We ran ωB97M-V//r2SCAN+rVV10 on the reaction N-AlCl2* + NH3 → N-AlCl(NH2)* + HCl (co-reactant's ligand exchange; following N-H* + AlCl3 → N-AlCl2* + HCl; the grafted Al is bonded to one N and two NH2 of the surface) on (0001) surface of β-Si3N4 covered by 6.0 NH2 and 6.0 NH per nm² (1.50 nm² simulation cell) (remark: not checked against measurements) and found that its E_ads before reaction (negative = bound) is -0.43 eV, its ΔE_rxn from the separated reactants to the separated products is 1.27 eV, its reaction energy from separated reactants to separated products, best site found is 0.94 eV, its ΔE_rxn from the separated reactants to the adsorbed products, prior to desorption is 0.03 eV and its energy of desorption of the gaseous product is 1.24 eV.